SnSi3O8 in Cmmm, N substituting for O (next to 2 Si and 1 Sn), 3.12% N | DFT-LDA (remark: doubtful) | largest spin moment on one atom 0.463 μB
Nb2O5 in Pmmn, (010) surface, 6.4 Å film | GGA-PBEsol | ionization potential 5.80 eV [experimental value: Nb2O5 (phase not stated): ionisation energy 7.79 eV]
tetragonal zirconium oxide sulfide in P4/nmm, As_S center, 1 in 8 | r²SCAN | substitution energy 2.90 eV
B1 magnesium monoxide, (001) facet, 8.5 Å film | HSEsol | calculated band gap 4.93 eV [experimental value: bulk MgO (Fm-3m): band gap 7.7 eV (direct, optical)]
ordered CdS0.75Te0.25 in Pmm2 | GGA-PBE | bulk modulus 48 GPa
B3 zinc monoxide, (110) facet, 11.3 Å film | HSE06@PBE | calculated smallest direct gap 2.717 eV [experimental value: bulk ZnO (zinc blende, F-43m): band gap 3.27 eV]
ordered Sc0.25In0.25Al0.375Ga0.125N in C2/m | GGA-PBEsol | energy of mixing from ScInAl2N4 and ScInGa2N4 in the Imma structure 1.716 meV/atom
ZrPt3Si4 in Pm, under -3% of biaxial strain in the (001) plane (on the ordered crystal's own axes) | GGA-PBEsol | density of states within about 0.4 eV of the Fermi level 0.479 states/eV per atom
elemental chromium (Cr) in Im-3m, (111) facet, 11.4 Å film | WC (remark: doubtful: it includes the strain energy of another functional's geometry) | surface energy 3.82 J/m² [experimental value: Cr (Im-3m): mean surface energy 2.3 J/m² (solid-vapor, at the melting point)]
zinc silicon nitride (ZnSiN2) in R3m | GGA-PBE | volume 10.8 Å³ per atom
ordered LiTa0.5Nb0.5O3 in R3, Pb_Li center (site 1 of 2), 1 in 8 | PET-OMat-S (machine-learned potential) | substitution energy 2.88 eV
ordered Sn0.75Si0.25O2 in Cmmm, Li_i^0 center, 24-atom cell, from the pure elements | GGA-PBEsol | defect formation energy -0.69 eV